Calculated properties

r²SCAN-D4//PBE0-D3(BJ) predicts that the gas-phase reaction AlH2(NHMe) → AlH + MeNH2 (remark: not checked against measurements; the program warned about an electronic state) has an activation enthalpy at 298 K (one step) of 263.7 kJ/mol.
CCSD(T)//PBE0-D3(BJ) gives the gas-phase reaction BiH2Ph → BiH + C6H6 (remark: not checked against measurements; the products need a change of spin) an activation enthalpy at 298 K (one step) of 118.0 kJ/mol.
rev-vdW-DF2//ωB97M-V gives the gas-phase reaction SiCl3OH → SiCl2O + HCl (remark: the same calculation in ωB97M-V missed its lab check on main-group barriers; the saddle lies below the separated products) an activation enthalpy at 298 K (one step) of 219.6 kJ/mol.
PW6B95-D3(BJ)//ωB97X-D3(BJ) gives the vapor-phase exchange reaction of RuOF4 with SiH3N(CH3)2 yielding RuO(N(CH3)2)F3 + SiH3F (remark: not checked against measurements) an activation enthalpy at 298 K (from separated reactants, singlet path) of -99.1 kJ/mol.
r²SCAN-D4//PBE0-D3(BJ) predicts that the gas-phase reaction Zr(NHtBu)4 → Zr(NH2)(NHtBu)3 + Me2C=CH2 (remark: not checked against measurements) has an activation enthalpy at 298 K (one step) of 262.0 kJ/mol.
PBE0-D3(BJ) predicts that the gas-phase reaction SiH3N(C(CH3)(NCH(CH3)2))(CH(CH3)2) → HiPr-amd + SiH2 (HiPr-amd: N,N'-diisopropylacetamidine) (remark: the same calculation in ωB97M-V missed its lab check on main-group barriers; the saddle lies below the separated products) has an activation enthalpy at 298 K (one step) of 127.1 kJ/mol and an activation entropy at 298 K and 1 bar (one step) of -9 J/(mol K).
r²SCAN-D4//PBE0-D3(BJ) gives the gas-phase reaction SnEt4 + NH3 → SnEt3(NH2) + C2H6 (remark: not checked against measurements; the barrier from the reactants' complex may be much higher) an activation enthalpy at 298 K (one step, from separated reactants) of 150.0 kJ/mol.
CCSD(T)//PBE0-D3(BJ) predicts that the gas-phase reaction Sc(OEt)3 + H2O → Sc(OH)(OEt)2 + EtOH (remark: not checked against measurements; the saddle lies below the separated products; the reactants first form a complex; the barrier from the reactants' complex may be much higher) has an activation enthalpy at 298 K (one step, from separated reactants) of -75.4 kJ/mol.
CCSD(T)//PBE0-D3(BJ) predicts that the gas-phase reaction ZnH(NEt2) → ZnH(NHEt) + C2H4 (remark: not checked against measurements) has an activation enthalpy at 298 K (one step) of 269.8 kJ/mol.
r²SCAN-D4//PBE0-D3(BJ) gives the gas-phase reaction Hf(NEt2)4 → HfH(NEt2)3 + EtN=CHMe (remark: not checked against measurements; the saddle lies below the separated products) an activation enthalpy at 298 K (one step) of 157.3 kJ/mol.
ωB97M(2)//PBE0-D3(BJ) gives the gas-phase reaction P(OiPr)3 + H2O → P(OH)(OiPr)2 + iPrOH (remark: not checked against measurements; the barrier from the reactants' complex may be much higher) an activation enthalpy at 298 K (one step, from separated reactants) of 165.4 kJ/mol.
ωB97M-V//PBE0-D3(BJ) predicts that the gas-phase reaction Sn(iPr)(NMe2)3 + NH3 → Sn(NH2)(NMe2)3 + C3H8 (remark: not checked against measurements; the barrier from the reactants' complex may be much higher) has an activation enthalpy at 298 K (one step, from separated reactants) of 168.7 kJ/mol, a Gibbs energy of activation at 298 K and 1 bar (one step, from separated reactants) of 216 kJ/mol, a Gibbs energy of activation at 500 K and 1 bar (one step, from separated reactants) of 246 kJ/mol and a Gibbs energy of activation at 700 K and 1 bar (one step, from separated reactants) of 275 kJ/mol.
r²SCAN-D4//ωB97X-D3(BJ) predicts that the gas-phase protolysis Ru(EtCp)(dmpd) + HCOOH → Ru(EtCp)(HCOO) + Hdmpd (Hdmpd: 2,4-dimethyl-1,3-pentadiene, dmpd: 2,4-dimethylpentadienyl) (remark: the same calculation in ωB97M-V missed its lab check on activation energies; the saddle lies below the separated products; part of the path wasn't followed, so the barrier may be higher) has an activation enthalpy at 298 K (from separated reactants, singlet path) of 43.7 kJ/mol.
r²SCAN-D4//PBE0-D3(BJ) gives the gas-phase reaction SbF3 + H2O → SbF2(OH) + HF (remark: not checked against measurements; the saddle lies below the separated products; the barrier from the reactants' complex may be much higher) an activation enthalpy at 298 K (one step, from separated reactants) of 15.8 kJ/mol.
PW6B95-D3(BJ)//ωB97X-D3(BJ) gives the gas-phase oxidative addition Rh(acac)(cod) + SiH2Cl2 → RhH(SiHCl2)(acac)(cod) (acac: acetylacetonate, cod: 1,5-cyclooctadiene) (remark: the same calculation in ωB97M-V missed its lab check on activation energies) an activation enthalpy at 298 K (from separated reactants, singlet path) of 3.5 kJ/mol.
r²SCAN-D4//ωB97X-D3(BJ) (ωB97X-V for some structures) gives the gas-phase reaction Ru(C6H6) + C6H5OH → RuH(OC6H5)(C6H6) (second reactant: a molecular model of a phenolic hydroxyl; surface modeled: an oxidised carbon mask, or a resist) (remark: not checked against measurements; another of the model's groups binds in the highest saddle, which may lie too low) an activation enthalpy at 298 K (from separated reactants, singlet path) of -88.4 kJ/mol.
CCSD(T)//ωB97X-D3(BJ) (ωB97X-V for some structures) gives MoCl4 + SiH2Cl2 → Mo(SiHCl2)Cl3 + HCl (silylation, gas phase) (remark: not checked against measurements; its basis overbinds saddles with such heavy atoms, so the barrier is probably too low) an activation enthalpy at 298 K (from separated reactants, triplet path) of 140.9 kJ/mol.
CCSD(T)//PBE0-D3(BJ) predicts that the gas-phase reaction Se(NiPr2)2 → Se(NHiPr)(NiPr2) + propene (remark: not checked against measurements) has an activation enthalpy at 298 K (one step) of 262.4 kJ/mol.
PBE0-D3(BJ) predicts that the gas-phase reaction SiH3(NHiPr) → SiH3(NH2) + propene (remark: not checked against measurements) has an activation enthalpy at 298 K (one step) of 289.8 kJ/mol and an activation entropy at 298 K and 1 bar (one step) of -2 J/(mol K).
PW6B95-D3(BJ)//ωB97X-D3(BJ) predicts that the gas-phase abstraction Rh(MeCp)(chd) + H → Rh(cyclo[C(CH2)CHCHCHCH])(chd) + H2 (chd: 1,3-cyclohexadiene) (remark: the same calculation in ωB97M-V missed its lab check on activation energies) has an activation enthalpy at 298 K (from separated reactants, doublet path) of 14.5 kJ/mol.
ωB97M-V//PBE0-D3(BJ) predicts that the gas-phase reaction Zn(OEt)2 → ZnH(OEt) + MeCHO (remark: not checked against measurements) has an activation enthalpy at 298 K (one step) of 142.7 kJ/mol, a Gibbs energy of activation at 298 K and 1 bar (one step) of 145 kJ/mol, a Gibbs energy of activation at 500 K and 1 bar (one step) of 146 kJ/mol and a Gibbs energy of activation at 700 K and 1 bar (one step) of 146 kJ/mol.
ωB97M(2)//PBE0-D3(BJ) gives the gas-phase reaction Al(CH3O)I2 → AlHI2 + HCHO (remark: the same calculation in ωB97M-V missed its lab check on main-group barriers; the saddle lies below the separated products) an activation enthalpy at 298 K (one step) of 183.9 kJ/mol.
r²SCAN-D4//PBE0-D3(BJ) gives the gas-phase reaction As(NMe2)3 + NH3 → As(NH2)(NMe2)2 + HNMe2 (remark: not checked against measurements; the barrier from the reactants' complex may be much higher) an activation enthalpy at 298 K (one step, from separated reactants) of 115.0 kJ/mol.
PW6B95-D3(BJ)//ωB97X-D3(BJ) gives the gas-phase protolysis MoO2Cl2 + HN(CH3)2 → MoO2(N(CH3)2)Cl + HCl (remark: the same calculation in ωB97M-V missed its lab check on activation energies) an activation enthalpy at 298 K (from separated reactants, singlet path) of 42.2 kJ/mol.
rev-vdW-DF2//PBE0-D3(BJ) gives the gas-phase reaction CH3NHCH2CH2N(CH3)CH3 → CH3N(CH3)CHCH2 + CH3NH2 (remark: the same calculation in ωB97M-V missed its lab check on main-group barriers) an activation enthalpy at 298 K (one step) of 238.3 kJ/mol.
CCSD(T)//PBE0-D3(BJ) gives the gas-phase reaction AlH2(tBu) → AlH3 + Me2C=CH2 (remark: the same calculation in ωB97M-V missed its lab check) an activation enthalpy at 298 K (one step) of 120.2 kJ/mol.
PW6B95-D3(BJ)//ωB97X-D3(BJ) gives the gas-phase abstraction Si(CH3)3(N(CH3)2) + OH → Si(CH2)(CH3)2(N(CH3)2) + H2O (remark: the same calculation in ωB97M-V missed its lab check on activation energies) an activation enthalpy at 298 K (from separated reactants, doublet path) of -15.0 kJ/mol.
PBE0-D3(BJ)//ωB97X-D3(BJ) gives the gas-phase silylation Pt(MeCp)(CH3)3 + Si2H6 → Pt(MeCp)(SiH3)(CH3)2 + SiH3CH3 (remark: not checked against measurements; part of the path wasn't followed, so the barrier may be higher; a far lower saddle may exist) an activation enthalpy at 298 K (from separated reactants, singlet path) of 137.2 kJ/mol.
PBE0-D3(BJ) predicts that the gas-phase reaction BH2(NEt2) → BH2(NHEt) + C2H4 (remark: not checked against measurements) has an activation enthalpy at 298 K (one step) of 352.7 kJ/mol and an activation entropy at 298 K and 1 bar (one step) of 16 J/(mol K).
ωB97M-V//PBE0-D3(BJ) predicts that the gas-phase reaction In(OiPr)3 + NH3 → In(NH2)(OiPr)2 + iPrOH (remark: not checked against measurements; the saddle lies below the separated products; the reactants first form a complex; the barrier from the reactants' complex may be much higher) has an activation enthalpy at 298 K (one step, from separated reactants) of -37.3 kJ/mol, a Gibbs energy of activation at 298 K and 1 bar (one step, from separated reactants) of 7 kJ/mol, a Gibbs energy of activation at 500 K and 1 bar (one step, from separated reactants) of 38 kJ/mol and a Gibbs energy of activation at 700 K and 1 bar (one step, from separated reactants) of 67 kJ/mol.
r²SCAN-D4//PBE0-D3(BJ) gives the gas-phase reaction In(NEt2)3 + NH3 → In(NH2)(NEt2)2 + HNEt2 (remark: not checked against measurements; the saddle lies below the separated products; the reactants first form a complex; the barrier from the reactants' complex may be much higher) an activation enthalpy at 298 K (one step, from separated reactants) of -36.3 kJ/mol.
ωB97M(2)//PBE0-D3(BJ) predicts that the gas-phase reaction Si5H12 + H2O → Si(SiH3)3(OH) + SiH4 (remark: not checked against measurements; the barrier from the reactants' complex may be much higher) has an activation enthalpy at 298 K (one step, from separated reactants) of 185.6 kJ/mol.